Task: estimate the the study of a defect in HSE06 (with r2SCAN+rVV10's lattice and size correction) result for Os on As's site in arsenolite (As4O6) (space group Fd-3m).
Answer: defect's donor level by HSE06, below the conduction-band bottom 3.93 eV, defect's acceptor level by HSE06, above the valence-band top 3.83 eV and defect's deepest level by HSE06, from the nearer band edge 1.60 eV

Task: estimate the r2SCAN result for Mo12In8O47 (space group P1).
Answer: density 3.82 g/cm³ and cohesive energy 5.28 eV/atom

Task: estimate the r2SCAN result for palmierite-type Sr3P2O8.
Answer: net magnetic moment 0.00 μB/atom

Q: What does r2SCANh give for BaCa15Ge16O48 (space group Cm)?
A: The formation energy is -2.46 eV/atom.

Q: What does r2SCAN+rVV10 give for Sn2Ir2Sc (space group Pmmn)?
A: The shear modulus is 68 GPa and the Young's modulus is 179 GPa.

Task: estimate the RPBE result for the (110) surface plane of Co5Fe4 (space group I4/mmm).
Answer: adsorption energy of O by RPBE -0.357 eV

Task: estimate the the study of adsorption in HSE06 (starting from r2SCAN's structures) result for the (012) surface of Ta2BeSi (space group P21/m).
Answer: adsorption energy of H by HSE06 -1.272 eV

Q: What does r2SCAN+rVV10 give for CoTe2 (space group P-3m1)?
A: The density is 7.72 g/cm³, the energy above competing phases is 22 meV/atom, the cohesive energy is 3.47 eV/atom and the states at Fermi level is 0.45 per eV per atom.
In the lab, CoTe2 (marcasite, Pnnm) shows a density of 8 g/cm³ (from X-ray cell) and a cohesive energy of 3.1 eV per atom (atomization enthalpy at 298 K, emf cell).